First-principles data

freestanding HfO2 membrane with (101) faces and 8 cation layers, derived from the polar oIII polymorph (Pca2_1), P ∥ c, 5 H2O(ads) per face, 36 Å² cell by one-shot HSE06 on r2SCAN+rVV10 orbitals and geometries (remark: not checked against measurements; it may have no barrier to the lower form; some molecules are loosely bound and turn easily; sensitive to the arrangement of H; only metastable; the k-mesh can miss a band edge) -> electron affinity from the bulk CBM at the positive polar surface 0.49 eV, electron affinity χ of the negatively poled surface, referenced to the bulk conduction band minimum 3.51 eV